Computed values

formula	symmetry	system	theory	result
Y2Ni2Cu2ZnCd	Pc	2 + 2 superlattice	TASK	mean density of states in a window of roughly ±0.4 eV centred on EF 0.515 states/eV per atom
tetragonal Pt4CuAuIn2	#123	1 + 1 superlattice	DFT (PBEsol)	mean density of states in a window of roughly ±0.4 eV centred on EF 0.275 states/eV per atom
hexagonal La2AuZnGe2	#187	-	r2SCAN meta-GGA	atomic volume 23.8 Å³ per atom
CoIr2Si2	P-3m1	-	MACE-MPA-0 (machine-learned potential)	elastic stiffness constant C44 87.64 GPa; maximum zone-centre phonon frequency ω_max of the modelled cell 355.4 1/cm; Hill-averaged Poisson ratio 0.313; polycrystalline longitudinal sound velocity 5.196 km s⁻¹; aggregate shear-wave velocity VS 2.713 km s⁻¹; Debye temperature from elastic constants 378.9 K
tetragonal VCr2	#139	-	r2SCAN meta-GGA	atomic volume 11.8 Å³ per atom
monoclinic K2BiSbS2Te2	#6	1 + 1 superlattice	HSE06 hybrid DFT	theoretical energy gap 1.43 eV
rhombohedral Ag2AlGaO4	#166	1 + 1 superlattice	r2SCAN+D3(BJ)	static k value 10.3
BaLa2Co	R3m	-	MACE-MPA-0 (machine-learned potential)	E_form -0.06 eV per atom